First-principles data

Crystal & Space group & Theory & Remark & Excess enthalpy over a mechanical mixture of Pmma VPt and Pmma TaPt [meV per atom] \\
\hline
TaV3Pt4 & Fmm2 & MS0 & doubtful: it includes the strain energy of another functional's geometry & -4.344 \\
TaVPt$_2$ & C2/m, no. 12 & rVV10 & doubtful: it includes the strain energy of another functional's geometry & -3.120 \\